DFT results

Within revPBE, a Ge_As center in trigonal Ga₃AsSb₂ in P3m1 (on 1 of 4 sublattice sites) is found to have a DOS within ~0.4 eV of EF of 0.150 states/eV per atom.
A (110) film of RuIr (about 8 Å thick ({100} on the underlying cubic axes), with Ag for the outermost Ir) was studied in DFT (PBE), where its electron work function equals 4.7 eV.
A sheet of AuBr in P42/ncm (3 layers) was studied in vdW-DF-cx, where its E_vac − E_VBM equals 5.4 eV.
A sheet of ZrSSe in P-3m1 (3 layers) was studied in DFT (PBE) (remark: doubtful), where its electron affinity equals 5.7 eV.